First-principles data

| formula | space group | system | functional | result |
|---|---|---|---|---|
| pyrochlore Bi₂Sn₂O₇ | - | +2% (110) biaxial strain | PET-OMAD-S (machine-learned potential) | E_strain 8.616 meV/atom; average of the two in-plane principal stresses (tension taken as positive) 4.964 GPa |
| CaV2O6 | P4/mmm | on the lattice of CaTa2O6 | HSE06 | mean nearest-neighbor separation 2.026 Å; mean V-site bond distance (CN = 6) 1.965 Å |